| crystal | system | method | remark | result |
|---|---|---|---|---|
| amorphous Si3N4 with 4.3 NH2 and 4.3 NH per nm² | etch step (*N)2SiF2 + HCl(g) → (*N)SiClF2 + *NH (HCl breaking the Si-N back bond; once the site has reacted with 1 HF), at the Si that starts bonded to F at 1.59, F at 1.60, N at 1.71 and N at 1.73 Å, whose 1.71 Å bond breaks, 1.16 nm² cell | r²SCAN+rVV10 | a proton is already shared or passed in the adsorbed state; one patch of a glass that a learned potential made; one site of one small amorphous model; the saddle covers only a later part of the step; the saddle may be that of another motion; the surface is metastable, as it has a lower form | vibrational zero-point correction to ΔE‡ with respect to the pre-reaction adsorption complex 0.00 eV |
| otherwise unpassivated Ge(001)-(2×1) | reaction AsH2* → AsH* + H* (decomposition of an adsorbed fragment; the group's H moves to a surface Ge atom that is three or more bonds from its site, and its As atom bonds to a surface Ge atom that is two bonds from its site) at the two atoms of one dimer (Ge-AsH2 and Ge-H), 2.56 nm² cell | r²SCAN+rVV10 | other bonds change too; the saddle covers only part of the step | ZPE correction to E_a -0.10 eV |
| α-cristobalite SiO2(101) with 4.9 single silanols per nm² | reaction O-H* + Mn(iPr-amd)2 → O-Mn(iPr-amd)* + HiPr-amd (first ligand exchange; iPr-amd = N,N'-diisopropylacetamidinato), 1.63 nm² cell | r²SCAN+rVV10 | - | ΔE_ZPE of the intrinsic activation barrier (adsorbed state → TS) -0.09 eV; zero-point vibrational contribution to the energy of the activated complex, relative to the separated reactants -0.10 eV; change in zero-point energy on adsorption, before reaction -0.01 eV |
| clean Si(111)-2×2 with adatoms | reaction SiCl4(g) → SiCl3* + Cl* (dissociative adsorption; SiCl3 goes to the Si rest atom and Cl to the Si adatom) at an adatom and the nearest rest atom (bare Si and bare Si), 1.54 nm² cell | r²SCAN+rVV10 | the saddle may be that of another motion | ΔZPE‡ relative to the adsorbed pre-reaction complex -0.01 eV; zero-point correction to E_TS − E(separated reactants) 0.00 eV |